DFT results

The C-C pair ($\mathrm{C_{i}}$–$\mathrm{C_{i}}$) in 4H-SiC (in its lowest form at each charge) was studied in r2SCAN (remark: not checked against measurements), where its defect relaxation volume for q = 0 equals 21.9 Å³, its formation energy sensitivity to equibiaxial tensile strain in the (001) plane for the defect with charge 0, ∂E$_{form}$/∂ε equals -787 meV/%, its dE_f/dε for uniaxial stress ∥ [100] (ε > 0 in tension, q = 0, min. over orientations) equals -457 meV/% and its strain derivative of the defect formation energy for uniaxial stress along [100] (tensile strain positive), charge state 0, maximum over defect orientations equals -30 meV/%. A Zn-site vacancy in cubic ZnTe (in its lowest form at each charge) was studied in HSE06 (remark: the spin is unsure; not checked against measurements), where its defect relaxation volume for q = 0 equals 1.1 Å³, its min. slope of formation energy vs. (001) biaxial tensile strain across orientational variants of the defect, charge 0 equals -34 meV/%, its biaxial strain coefficient of the defect formation energy ((001) plane, tensile positive), highest value over all orientations, charge state 0 equals 58 meV/%, its dE_f/dε for uniaxial stress ∥ [110] (ε > 0 in tension, q = 0, min. over orientations) equals -16 meV/% and its strain derivative of the defect formation energy for uniaxial stress along [110] (tensile strain positive), charge state 0, maximum over defect orientations equals 54 meV/%. Vanadium (V, which isn't a vacancy) on Ga's site in zinc-blende GaAs (F-43m) (in its lowest form at each charge) was studied in HSE06, where its defect relaxation volume in charge state -1 at E$_F$ = E$_{VBM}$ equals 4.7 Å³, its V$_{rel}$ (q = -1, E$_F$ = CBM) equals -14.0 Å³, its formation energy shift per percent of tensile biaxial (001) strain, q = -1, at E$_F$ = E$_V$ equals -25 meV/%, its strain derivative of the defect formation energy for uniaxial stress along [110] (tensile strain positive), charge state -1, E$_F$ at the VBM, minimum over defect orientations equals -25 meV/% and its maximum strain derivative of the defect formation energy over orientations, uniaxial tension along [110], charge state -1, Fermi level at the VBM equals 1 meV/%. Within HSE06, the vacancy-N pair ($\mathrm{V_{O}}$–$\mathrm{N_{O}}$) in zircon-type HfSiO$_4$ (in its lowest form at each charge) (remark: not checked against measurements) is found to have a defect relaxation volume in charge state +2 at E$_F$ = E$_{VBM}$ of 4.6 Å³ and a V$_{rel}$ (q = +2, E$_F$ = CBM) of 12.5 Å³. Within HSE06, the vacancy-Ta pair ($\mathrm{V_{Zr}}$–$\mathrm{Ta_{Zr}}$) in monoclinic ZrO$_2$ (P2$_1$/c) (in its lowest form at each charge) (remark: not checked against measurements) is found to have a defect relaxation volume in charge state -3 at E$_F$ = E$_{VBM}$ of 2.1 Å³, a V$_{rel}$ (q = -3, E$_F$ = CBM) of 3.8 Å³, a formation energy shift per percent of tensile biaxial (001) strain, q = -3, at E$_F$ = E$_V$ of -184 meV/% and a formation energy change per unit tensile strain under [100] uniaxial stress, q = -3, E$_F$ at the valence band maximum of -128 meV/%. Interstitial Sn in theta-Al$_2$O$_3$ (in the lowest form on its migration path) was studied in r2SCAN (remark: a rival form or path lies close; not checked against measurements), where its defect relaxation volume for q = 0 equals 27.6 Å³. Ti incorporated on the Al sublattice in zinc blende AlAs (in its lowest form at each charge) was studied in HSE06 (remark: not checked against measurements), where its defect relaxation volume in charge state +1 at E$_F$ = E$_{VBM}$ equals 3.3 Å³, its V$_{rel}$ (q = +1, E$_F$ = CBM) equals -0.2 Å³, its formation energy shift per percent of tensile biaxial (001) strain, q = +1, at E$_F$ = E$_V$ equals -16 meV/% and its formation energy change per unit tensile strain under [110] uniaxial stress, q = +1, E$_F$ at the valence band maximum equals -8 meV/%. Within r2SCAN, Ti on Mg's site next to interstitial H in MgO (Fm-3m) (in its lowest form at each charge) (remark: not checked against measurements) is found to have a defect relaxation volume in charge state +1 at E$_F$ = E$_{VBM}$ of 5.8 Å³, a V$_{rel}$ (q = +1, E$_F$ = CBM) of 15.6 Å³, a formation energy shift per percent of tensile biaxial (001) strain, q = +1, at E$_F$ = E$_V$ of -84 meV/%, a strain derivative of the defect formation energy for uniaxial stress along [110] (tensile strain positive), charge state +1, E$_F$ at the VBM, minimum over defect orientations of -55 meV/% and a maximum strain derivative of the defect formation energy over orientations, uniaxial tension along [110], charge state +1, Fermi level at the VBM of -25 meV/%. The vacancy-In pair ($\mathrm{V_{O}}$–$\mathrm{In_{Zn}}$) in wurtzite ZnO (P6$_3$mc) (in its lowest form at each charge) was studied in DD-r2SCAN (remark: the pair may not be bound; not checked against measurements), where its defect relaxation volume in charge state +3 at E$_F$ = E$_{VBM}$ equals 25.1 Å³, its V$_{rel}$ (q = +3, E$_F$ = CBM) equals 32.5 Å³, its formation energy shift per percent of tensile biaxial (001) strain, q = +3, at E$_F$ = E$_V$ equals -353 meV/% and its formation energy change per unit tensile strain under [100] uniaxial stress, q = +3, E$_F$ at the valence band maximum equals -97 meV/%. Hf on Si's site next to P on Si's site in α-quartz SiO2 (P3221) (in its lowest form at each charge) was studied in DD-r2SCAN (remark: not checked against measurements), where its defect relaxation volume in charge state +1 at E$_F$ = E$_{VBM}$ equals 12.6 Å³, its V$_{rel}$ (q = +1, E$_F$ = CBM) equals 33.3 Å³, its formation energy shift per percent of tensile biaxial (001) strain, q = +1, at E$_F$ = E$_V$ equals -48 meV/%, its strain derivative of the defect formation energy for uniaxial stress along [100] (tensile strain positive), charge state +1, E$_F$ at the VBM, minimum over defect orientations equals -61 meV/% and its maximum strain derivative of the defect formation energy over orientations, uniaxial tension along [100], charge state +1, Fermi level at the VBM equals 53 meV/%. Within r2SCAN, interstitial Br in Al3 Ni2 (P$\bar{3}$m1) (another low site, Br next to 6 Al and 1 Ni, host Ni displaced off the lattice sites, 0.78 Å from the nearest ideal Ni site) (remark: rough, from a coarse k-mesh) is found to have a defect relaxation volume of 19.4 Å³. Within HSE06, the Mg-Hf pair ($\mathrm{Mg_{In}}$–$\mathrm{Hf_{In}}$) in cubic In$_2$O$_3$ (in its lowest form at each charge) (remark: not checked against measurements) is found to have a defect relaxation volume in charge state +1 at E$_F$ = E$_{VBM}$ of -4.4 Å³ and a V$_{rel}$ (q = +1, E$_F$ = CBM) of 1.5 Å³. Within DD-r2SCAN, the S-Hf pair ($\mathrm{S_{N}}$–$\mathrm{Hf_{Al}}$) in 2H-AlN (in its lowest form at each charge) (remark: not checked against measurements) is found to have a defect relaxation volume in charge state +1 at E$_F$ = E$_{VBM}$ of 20.6 Å³, a V$_{rel}$ (q = +1, E$_F$ = CBM) of 27.6 Å³, a formation energy shift per percent of tensile biaxial (001) strain, q = +1, at E$_F$ = E$_V$ of -400 meV/%, a strain derivative of the defect formation energy for uniaxial stress along [100] (tensile strain positive), charge state +1, E$_F$ at the VBM, minimum over defect orientations of -164 meV/% and a maximum strain derivative of the defect formation energy over orientations, uniaxial tension along [100], charge state +1, Fermi level at the VBM of -132 meV/%. Within r2SCAN, the F-Ca pair ($\mathrm{F_{i}}$–$\mathrm{Ca_{Ga}}$) in wurtzite GaN (P6$_3$mc) (in its lowest form at each charge) (remark: not checked against measurements) is found to have a defect relaxation volume in charge state -1 at E$_F$ = E$_{VBM}$ of 17.7 Å³, a V$_{rel}$ (q = -1, E$_F$ = CBM) of 12.0 Å³, a formation energy shift per percent of tensile biaxial (001) strain, q = -1, at E$_F$ = E$_V$ of -343 meV/%, a strain derivative of the defect formation energy for uniaxial stress along [100] (tensile strain positive), charge state -1, E$_F$ at the VBM, minimum over defect orientations of -128 meV/% and a maximum strain derivative of the defect formation energy over orientations, uniaxial tension along [100], charge state -1, Fermi level at the VBM of -107 meV/%. Within HSE06, the S-C pair ($\mathrm{S_{P}}$–$\mathrm{C_{P}}$) in cubic InP (F$\bar{4}$3m) (in its lowest form at each charge) is found to have a defect relaxation volume for q = 0 of -20.8 Å³, a min. slope of formation energy vs. (001) biaxial tensile strain across orientational variants of the defect, charge 0 of 79 meV/%, a biaxial strain coefficient of the defect formation energy ((001) plane, tensile positive), highest value over all orientations, charge state 0 of 86 meV/%, a dE_f/dε for uniaxial stress ∥ [110] (ε > 0 in tension, q = 0, min. over orientations) of 35 meV/% and a strain derivative of the defect formation energy for uniaxial stress along [110] (tensile strain positive), charge state 0, maximum over defect orientations of 44 meV/%. The Sc-F pair ($\mathrm{Sc_{Hf}}$–$\mathrm{F_{O}}$) in monoclinic HfO$_2$ (in its lowest form at each charge) was studied in DD-r2SCAN (remark: not checked against measurements), where its defect relaxation volume for q = 0 equals 0.2 Å³, its formation energy sensitivity to equibiaxial tensile strain in the (001) plane for the defect with charge 0, ∂E$_{form}$/∂ε equals 6 meV/% and its ∂E$_{form}$/∂ε for [100] uniaxial loading with free lateral relaxation, tensile strain positive, charge 0 equals -10 meV/%. Within DD-r2SCAN, the vacancy-Be pair ($\mathrm{V_{Sb}}$–$\mathrm{Be_{Ga}}$) in zinc blende GaSb (F$\bar{4}$3m) (in its lowest form at each charge) (remark: not checked against measurements) is found to have a defect relaxation volume for q = 0 of -25.1 Å³, a min. slope of formation energy vs. (001) biaxial tensile strain across orientational variants of the defect, charge 0 of 67 meV/%, a biaxial strain coefficient of the defect formation energy ((001) plane, tensile positive), highest value over all orientations, charge state 0 of 164 meV/%, a dE_f/dε for uniaxial stress ∥ [110] (ε > 0 in tension, q = 0, min. over orientations) of 13 meV/% and a strain derivative of the defect formation energy for uniaxial stress along [110] (tensile strain positive), charge state 0, maximum over defect orientations of 146 meV/%. Within DD-r2SCAN, the Co-Zn pair ($\mathrm{Co_{i}}$–$\mathrm{Zn_{Si}}$) in diamond cubic Si (Fd$\bar{3}$m) (in its lowest form at each charge) (remark: the spin is unsure) is found to have a defect relaxation volume for q = 0 of 3.9 Å³, a min. slope of formation energy vs. (001) biaxial tensile strain across orientational variants of the defect, charge 0 of -59 meV/%, a biaxial strain coefficient of the defect formation energy ((001) plane, tensile positive), highest value over all orientations, charge state 0 of -16 meV/%, a dE_f/dε for uniaxial stress ∥ [110] (ε > 0 in tension, q = 0, min. over orientations) of -42 meV/% and a strain derivative of the defect formation energy for uniaxial stress along [110] (tensile strain positive), charge state 0, maximum over defect orientations of 27 meV/%. Br migration by the interstitial mechanism in TiAlN2 (I41/amd) (at rest Br takes a site of N and pushes that atom out, at the highest saddle for diffusion within the (001) plane, Br next to 2 Al and 4 N and 3 Ti, host N displaced off the lattice sites) was studied in r2SCAN (remark: rough, from a coarse k-mesh), where its defect relaxation volume equals 32.7 Å³. Within RPBE, a Nb-vacancy complex ($\mathrm{V_{W}}$–$\mathrm{Nb_{W}}$) in body-centered cubic W (in the lowest form on its migration path) (remark: the same calculation in PBEsol missed its lab check) is found to have a defect relaxation volume of -3.6 Å³. Within HSE06, the Ta-Al pair ($\mathrm{Ta_{Sn}}$–$\mathrm{Al_{Sn}}$) in tetragonal rutile SnO$_2$ (in its lowest form at each charge) (remark: not checked against measurements) is found to have a defect relaxation volume in charge state +1 at E$_F$ = E$_{VBM}$ of -8.8 Å³ and a V$_{rel}$ (q = +1, E$_F$ = CBM) of 0.0 Å³. The La-La pair ($\mathrm{La_{Zr}}$–$\mathrm{La_{Hf}}$) in ordered Hf$_{0.5}$Zr$_{0.5}$O$_2$ (Pc) (an ordered alloy, in its lowest form at each charge) was studied in DD-r2SCAN (remark: the pair may not be bound; not checked against measurements), where its defect relaxation volume in charge state -2 at E$_F$ = E$_{VBM}$ equals 29.5 Å³, its V$_{rel}$ (q = -2, E$_F$ = CBM) equals 25.2 Å³, its formation energy shift per percent of tensile biaxial (001) strain, q = -2, at E$_F$ = E$_V$ equals -517 meV/% and its formation energy change per unit tensile strain under [100] uniaxial stress, q = -2, E$_F$ at the valence band maximum equals -114 meV/%. The vacancy-Zr pair ($\mathrm{V_{O}}$–$\mathrm{Zr_{Sc}}$) in cubic Sc$_2$O$_3$ (in its lowest form at each charge) was studied in HSE06 (remark: not checked against measurements), where its defect relaxation volume in charge state -1 at E$_F$ = E$_{VBM}$ equals 4.0 Å³, its V$_{rel}$ (q = -1, E$_F$ = CBM) equals 2.7 Å³, its min. slope of formation energy vs. (001) biaxial tensile strain across orientational variants of the defect, q = -1, E$_F$ = VBM equals -71 meV/%, its maximum dE_f/dε over defect orientations for biaxial tensile strain in the (001) plane, q = -1, E$_F$ at the VBM equals -17 meV/%, its strain derivative of the defect formation energy for uniaxial stress along [110] (tensile strain positive), charge state -1, E$_F$ at the VBM, minimum over defect orientations equals -41 meV/% and its maximum strain derivative of the defect formation energy over orientations, uniaxial tension along [110], charge state -1, Fermi level at the VBM equals -5 meV/%. Within r2SCAN, interstitial Zn in fluorite CaF$_2$ (in the lowest form on its migration path) (remark: not checked against measurements) is found to have a defect relaxation volume for q = 0 of 21.9 Å³.